α-cristobalite SiO2(101) with 4.9 single silanols per nm², reaction O-SiPh(OMe)2* + H2O → O-Si(OH)(OMe)2* + C6H6 (co-reactant's ligand exchange; following O-H* + SiPh(OMe)3 → O-SiPh(OMe)2* + MeOH; the grafted Si is bonded to one O of the surface), 1.63 nm² cell
functional: rev-vdW-DF2//r2SCAN+rVV10
remark: r2SCAN+rVV10 missed its lab check on barriers
activation barrier (from the adsorbed state): 2.02 eV
transition-state energy (relative to the separated reactants): 1.35 eV
reverse barrier (from the adsorbed products): 2.44 eV